Simulation summary

transition-state theory on optB88-vdW//r2SCAN+rVV10 gives bis(ethylbenzene)molybdenum adsorbed on a full inhibitor layer of aniline (bound by aniline → C6H6N* + ½ H2; 4.5 per nm²), less one molecule per cell, on TiN (100), bare (1.78 nm² supercell, gas pressure 10 Pa) (remark: not checked against measurements; a structure isn't fully relaxed; with estimated vibrations) a log10 θ_mol,eq (fractional, non-reactive) at 250 °C of -4.6. transition-state theory on r2SCAN+rVV10 gives tricarbonyl(trimethylenemethane)ruthenium adsorbed on dehydrated amorphous SiO2 with 1.4 free OH groups per nm² and strained, exposed Si atoms (1.45 nm² supercell, gas pressure 10 Pa) (remark: not checked against measurements; one patch of a glass that a learned potential made; the slab has a lower form) a log10 θ_mol,eq (fractional, non-reactive) at 250 °C of -7.7.